- (11-20)-oriented rhombohedral MgSnAs2 surface in R3m, slab thickness = 6.5 Å: vdW-DF-cx ionization energy 5.1 eV
- (11-20)-oriented rhombohedral KYF4 surface in R-3m, slab thickness = 6.0 Å: DFT (PBEsol) ionization energy 8.3 eV
- ordered GaTe0.5Se0.5, two-dimensional crystal: DFT (PBEsol) (remark: doubtful) ionization energy 5.4 eV
- (0001)-oriented phenacite-type Ge3N4 surface, slab thickness = 4.6 Å: DFT (PBE) ionization energy 6.1 eV